{"formula": "Al2In", "sg": "C2/m", "xc": "PET-OMat-S (machine-learned potential)", "remark": "without LO-TO splitting", "ω_max(Γ) [cm⁻¹]": 259}
{"formula": "AsGa2In2P2Sb", "sg": "P2", "case": "+1% (100) biaxial strain", "xc": "r²SCAN", "remark": "without LO-TO splitting", "ω_max(Γ) [cm⁻¹]": 309}
{"formula": "MnInSn", "sg": "I4mm", "xc": "HSE06", "remark": "without LO-TO splitting", "ω_max(Γ) [cm⁻¹]": 157}
{"formula": "ilmenite-type Cl3MnNa", "case": "(11-20) biaxial strain, ε_∥ = +3%, ε_⊥ = 0", "xc": "SevenNet-l3i5 (machine-learned potential)", "remark": "without LO-TO splitting", "ω_max(Γ) [cm⁻¹]": 224}
{"formula": "In3Pd3Pt3Sc2Zr", "sg": "Imm2", "xc": "PET-MAD-S 1.6 (machine-learned potential)", "remark": "without LO-TO splitting", "ω_max(Γ) [cm⁻¹]": 219}
{"formula": "CdSe3TeZn3", "sg": "P3m1", "case": "under uniaxial strain of +1.5% in the [11-20] direction", "xc": "optPBE-vdW", "remark": "without LO-TO splitting", "ω_max(Γ) [cm⁻¹]": 211}
{"formula": "TaCu3", "sg": "Pm-3m", "xc": "HSE06", "remark": "without LO-TO splitting", "ω_max(Γ) [cm⁻¹]": 147}
{"formula": "CsNO3", "sg": "Pmmn", "case": "+2% (100) biaxial strain", "xc": "SOGGA", "remark": "without LO-TO splitting", "ω_max(Γ) [cm⁻¹]": 1423}
{"formula": "AuCd-type MoPt", "xc": "r²SCAN", "remark": "without LO-TO splitting", "ω_max(Γ) [cm⁻¹]": 222}
{"formula": "PbTe2", "sg": "I4/mcm", "xc": "HSE06", "remark": "without LO-TO splitting", "ω_max(Γ) [cm⁻¹]": 186}
{"formula": "Ga3SrZn2", "sg": "P6/mmm", "xc": "PET-OMat-S (machine-learned potential)", "remark": "without LO-TO splitting", "ω_max(Γ) [cm⁻¹]": 204}
{"formula": "SeTe2", "sg": "P1", "case": "+1% (001) biaxial strain", "xc": "LDA", "remark": "without LO-TO splitting", "ω_max(Γ) [cm⁻¹]": 160}
{"formula": "CuFr2I6Mo", "sg": "Fm-3m", "xc": "r²SCAN", "remark": "not the ground state; without LO-TO splitting", "ω_max(Γ) [cm⁻¹]": 161}
{"formula": "Ni4SnZr", "sg": "F-43m", "case": "pressurized to 2.5 GPa", "xc": "HSE12s", "remark": "without LO-TO splitting", "ω_max(Γ) [cm⁻¹]": 356}
{"formula": "BC4CuN4", "sg": "P-43m", "case": "-0.8% (001) biaxial strain", "xc": "r2SCAN+D4", "remark": "without LO-TO splitting", "ω_max(Γ) [cm⁻¹]": 2321}
{"formula": "GaInSSe", "sg": "R3m", "xc": "rVV10", "remark": "without LO-TO splitting", "ω_max(Γ) [cm⁻¹]": 289}